{"compound": "Y3Sc2Al2N7", "space_group": "R3m", "system": "under biaxial strain of -1.5% in the (0001) plane", "method": "PBE", "E_strain [meV per atom]": 7.376, "average of the two in-plane principal stresses (tension taken as positive) [GPa]": -6.596}